compound  space group  system  method  remark  result
Au$_{3}$Al$_{3}$SeS$_{5}$  Cm  -  HSE  -  density 6.300 g/cm^3; avg. NN distance r$_{NN}$ 2.333 angstrom; lattice parameter a 6.207 angstrom; unit-cell parameter b 10.75 angstrom; c 7.489 angstrom; conventional-cell β 106.1 °
CuGaSi$_{2}$O$_{6}$  R3  point defect V$_{\mathrm{O}}$ (q = 0) (next to 1 Cu and 2 Si), 40-atom cell, chemical potentials of the pure elements  HSE  doubtful: it includes the strain energy of another functional's geometry  formation energy E$_{f}$ 4.69 eV
Au3Cu  P63/mmc  (10-11) surface, 10.1 Å film  r²SCAN  -  N(E) within ~0.2 eV of E$_{F}$ 0.261 states/eV per atom
strontium calcium tin oxide (SrCa$_{3}$Sn$_{4}$O$_{12}$)  Pm  point defect In$_{\mathrm{Sn}}$ (site 2 of 2), 1-in-8 replacement  PET-OMat-S (machine-learned potential)  -  substitutional energy 1.65 eV